formula  symmetry  functional  remark  result
Sr3Al2O6  P1  r²SCAN  -  E_ST (hole) 1.14 eV; depth of the hole polaron level 2.65 eV
triclinic Li₇NbO₆  P1, triclinic  r2SCAN+rVV10  -  E_ST (hole) 1.098 eV; depth of the hole polaron level 2.56 eV
stannite-type CuZn₂GaS₄  -  r²SCAN  no self-trapped carrier was found  E_ST (hole) 0.00 eV
beta-B₂O₃  -  r²SCAN  -  E_ST (hole) 1.016 eV; depth of the hole polaron level 2.67 eV
orthorhombic Zn₂BeO₃  Imm2, orthorhombic  r²SCAN  no self-trapped carrier was found  E_ST (hole) 0.00 eV
Sr3Ga2O6  P21  r²SCAN  -  E_ST (hole) 0.923 eV; depth of the hole polaron level 2.06 eV
Ag3PSe4  Pmn21  r²SCAN  no self-trapped carrier was found  E_ST (hole) 0.00 eV
trigonal Li₃LaAs₂  P3̄m1, trigonal  r²SCAN  no self-trapped carrier was found  E_ST (hole) 0.00 eV
Ca4As2Te  I-42d  r2SCAN+rVV10  no self-trapped carrier was found  E_ST (hole) 0.00 eV
triclinic Sr₈P₅F  P1, triclinic  r2SCAN+rVV10  no self-trapped carrier was found  E_ST (hole) 0.00 eV
hexagonal Sn₆SiO₈  P6₃mc, hexagonal  r²SCAN  -  E_ST (hole) 0.30 eV; depth of the hole polaron level 0.82 eV